Within MACE-MPA-0 (machine-learned potential), Bi<sub>7</sub>Ga<sub>5</sub>In<sub>2</sub> (space group R3m) is found to have a bulk modulus of 38 GPa. iron(III) sulfide (space group P2<sub>1</sub>/m) was studied in HSE06 (remark: doubtful: it relaxed to a cell whose proportions differ from the given one's by over 8%), where its largest spin moment on one atom equals 1.259 μB and its energy relative to the C2/m structure equals 97.01 meV/atom. TaTiCr<sub>2</sub>N<sub>4</sub> (space group Cm) was studied in mBEEF, where its magnetic moment equals 0.00 μB/atom. Ag2CoSnS4 (space group I-42m) was studied in r²SCAN, where its formation energy equals -0.37 eV/atom.